B-type Dy2O3 was studied in an optimally tuned hybrid (PBE-based) (remark: 4f levels left out), where its calculated Eg^dir − Eg (optimally tuned hybrid) equals 0.20 eV, its optimally tuned αSR equals 26.0 % and its spread of the WF selected for tuning equals 1.20 Å².
Within an optimally tuned hybrid (PBE-based, with a spin-orbit correction), RbGeIO6 (space group P312) is found to have a calculated Eg^dir − Eg (optimally tuned hybrid) of 0.10 eV.
Within an optimally tuned hybrid (PBE-based, with a spin-orbit correction), ScCu3Se3 (space group R-3) is found to have a calculated Eg^dir − Eg (optimally tuned hybrid) of 0.14 eV.
Within an optimally tuned hybrid (PBE-based, with a spin-orbit correction), monoclinic wolframite NbScO4 is found to have a calculated Eg^dir − Eg (optimally tuned hybrid) of 0.03 eV.
Pa2Pb2O7 (space group Cmmm) was studied in an optimally tuned hybrid (PBE-based, with a spin-orbit correction), where its calculated Eg^dir − Eg (optimally tuned hybrid) equals 0.48 eV.
GaInZnO4 (space group R3m) was studied in an optimally tuned hybrid (PBE-based, with a spin-orbit correction), where its calculated Eg^dir − Eg (optimally tuned hybrid) equals 0.00 eV.
Within an optimally tuned hybrid (PBE-based), scheelite-type ScVO4 (space group I41/a) is found to have a calculated Eg^dir − Eg (optimally tuned hybrid) of 0.00 eV, an optimally tuned αSR of 19.5 % and a spread of the WF selected for tuning of 1.09 Å².
InBiS3 (space group Cmc2_1) was studied in an optimally tuned hybrid (PBE-based, with a spin-orbit correction), where its calculated Eg^dir − Eg (optimally tuned hybrid) equals 0.32 eV.